Computed values

According to PET-OMAD-S+D3(BJ) (machine-learned potential), Ti2HgCl4 in C2/m (under 0.5 GPa pressure) has an average volume per atom of 21.7 Å³/atom. According to rev-vdW-DF2, Pt8NiPd in P4/m has a magnetic moment of 0.15 Bohr magnetons per atom.